DFT (PBEsol) predicts that Sc4HfZrO10 in Amm2 (-1.5% biaxial strain in the (001) plane) has a longest Sc–X distance (X = first-shell neighbor) of 2.261 Å and a strain perpendicular to the (001) plane of 1.273 %.

r2SCAN meta-GGA predicts that Sc3GaAl2N6 in Amm2, no. 38 has a longest Sc–X distance (X = first-shell neighbor) of 2.217 Å.